[HSE06] trigonal CoNi5O6 (P-3m1), +2.4% (0001) biaxial strain: magnetization M = 0.1 μB per atom
[HSE06@PBE] trigonal MgZn2S2Se (P3m1): calculated band gap = 2.6 eV